DFT results

Crystal	Symmetry	System	Method	Remark	Result
elementary step MoF* → Mo* + F* on the Si-terminated Mo3Si(110) surface bearing 14.8 pre-adsorbed Si per nm²	-	1.35 nm² of surface per periodic cell	optB88-vdW//rev-vdW-DF2	the same calculation in rev-vdW-DF2 missed its lab check on clean surfaces' barriers; the layer has a lower arrangement that the search missed; the barrier may be too high, as the path starts above the reactants' lowest state; the saddle has no imaginary mode on a rigid slab; the surface itself rearranges; a lower path, on which other bonds change too, may exist	change in transition-state energy from the clean surface, with both energies relative to the gas -0.54 eV
rutile TiO2	P4_2/mnm	Mg_Ti, net spin moment: 0 μB for charge 0, 1 μB for charge -1, metastable defect configuration for charge -1	HISS	the same atoms are lower as another defect; one charge is never the lowest (negative U); depends on the cell's size; this method missed its lab check	(0/−) acceptor level above the valence band 3.24 eV; (0/−) acceptor level below the conduction band 0.91 eV
the reaction SiH2Cl2* → SiH2Cl* + Cl* on Si-terminated TaSi2(10-12) precovered with 9.2 Cl per nm²	-	1.53 nm² cell	optB88-vdW//rev-vdW-DF2	the same calculation in rev-vdW-DF2 missed its lab check on clean surfaces' barriers; the layer has a lower arrangement that the search missed; the surface itself rearranges; counts from the reactant's rearranged layer; the top may be too high, as its layer is in a higher form than the reactant's; may include a further rebuilding of the surface; the layer is metastable; only an estimate, as no saddle converged	apparent activation energy relative to the gas-phase reactant 2.64 eV
bixbyite In2O3	-	(C_O–Ga_In) defect complex, charge +2, C1 symmetry, local vibrational mode: the 3rd highest of 3 found about its light atoms, mainly a stretch of Ga-C	r2SCAN meta-GGA	its lab check passed, but had no case like this	change in harmonic wavenumber when the defect's carbon-12 atom is replaced by carbon-13 -8.8 1/cm
Ta4N5	I4/m	La_Ta	r2SCAN meta-GGA	-	Bader charge on La 1.60 e; local magnetic moment on La 0 μB; defect relaxation volume 15.3 Å3; minimum La-N distance 2.32 Å
RuSi	Pm-3m	vanadium diffusion via vacancies, replacing ruthenium, with a ruthenium-site vacancy as its partner	RPBE on r2SCAN geometries	the same calculation in r2SCAN missed its lab check; an upper bound	activation energy for diffusion with a frozen-in vacancy concentration 3.06 eV
clean Ru(0001)	-	band of the symmetric Ru-N stretch of NH2 bonded to two Ru (one mode per cell) at the reacting site before the step NH2* → NH* + H* (earlier: NH2 is adsorbed alone), cell covering 1.0 square nanometres	GGA-PBEsol	not checked against measurements	IR intensity per cell with the field normal to the surface 0.2 km/mol
the (21-31) twin boundary in hcp Hf	-	-	r2SCAN + Landauer transport	this method missed its lab check; may depend on the cell's size	area-normalized resistance 3.10 fΩ m²; ⟨R⟩, average electron reflection probability 61.5 %; ballistic Landauer conductance per unit area 0.1986 ×10¹⁵ S/m²
gas-phase protolysis Pt(MeCp)(CH3)3 + (CH3)3CNH2 → Pt((CH3)3CNH)(MeCp)(CH3)2 + CH4	-	-	ωB97M-V//ωB97X-D3(BJ)	this method missed its lab check on transition metals' reaction enthalpies	298 K reaction enthalpy 27.4 kJ mol⁻¹; molar Gibbs energy change on reaction at 100 °C and a pressure of 1 bar 49.6 kJ mol⁻¹; molar Gibbs energy change on reaction at 200 °C and a pressure of 1 bar 55.2 kJ mol⁻¹; molar Gibbs energy change on reaction at 300 °C and a pressure of 1 bar 60.7 kJ mol⁻¹; molar Gibbs energy change on reaction at 400 °C and a pressure of 1 bar 66.2 kJ mol⁻¹
monoclinic HfO2	P2_1/c	(W_Hf–V_O) defect complex, 3-coordinate O site, mean O–Hf bond length 2.08 Å, spin-only moments 2 μB (charge 0) and 3 μB (charge -1), charge 0 in a higher-lying local minimum	HISS	such values missed their lab check	photon energy of vertical emission on electron capture at charge 0, if radiative 0.52 eV; vertical excitation energy from the defect level to the CBM, initial charge state -1 2.70 eV
H-terminated Ge(001)-(2×1)	-	neutral Bi atom on Ge's site, cell cross-section 1.28 nm² parallel to the surface	HSE06-D3(BJ)//r2SCAN+rVV10	r2SCAN+rVV10 missed its lab check; a structure isn't fully relaxed	segregation energy from layer 9 to layer 2, negative if favorable -0.26 eV
α-cristobalite SiO2(101) slab bearing 4.9 single silanols (≡Si-OH) per square nanometer of surface	-	band of the Si-O stretch of O bonded to Hf and Si (mixed with the Hf-O stretch of O bonded to Hf and Si; one mode per cell) at the reacting site after the step O-H* + HfCp(NMe2)3 → O-Hf(C5H5)(NMe2)2* + HNMe2, cell covering 1.6 square nanometres	r2SCAN+rVV10	such values missed their lab check in r2SCAN+rVV10; the product may have lower forms	ω_harm 1057 1/cm; harmonic wavenumber after deuteration (H → D) 1056 1/cm
SnF4(001) surface	-	reaction Sn(dmae)* + 3 F* → Sn vacancy + SnF3(dmae)(g) (dmae = 2-dimethylaminoethoxide) at a top Sn atom (originally bonded to 6 F), simulation cell with a 1.65 nm² cross-section parallel to the surface	rev-vdW-DF2//r2SCAN+rVV10	not checked against measurements	energy to desorb the etch product 4.07 eV
gaseous Sc(SMe)3⁻	-	doublet, anion of: tris(methanethiolato)scandium	ωB97X-D3(BJ)	-	center-to-ligand Sc-S separation 2.485 Å; ∠S–Sc–S 120 °
Na:HfO2 in the antipolar Pbca phase, 6.25 cation% Na, with compensating V_O on 4.69% of O sites	-	stress-free, Hf30Na2O61 SQS supercell, one configuration	DFT-LDA	not checked against measurements	min(a_pc, b_pc, c_pc) 4.945 Å; middle pseudocubic lattice parameter 5.050 Å; pseudocubic long-axis length 5.168 Å
clean AlN(10-10) surface	-	ordered monolayer of the thiol C11H24OS (R-SH → RS* + H*, R = 11-hydroxyundecyl, H* on a surface anion), 4.32 × 10¹⁴ molecules/cm², 2 per cell	rev-vdW-DF2	-	number of tail bonds in the gauche conformation 0 per cell; average number of bonds anchoring the adsorbate to the surface 1.5 per molecule; avg. bond length, adsorbate S to substrate Al 2.39 Å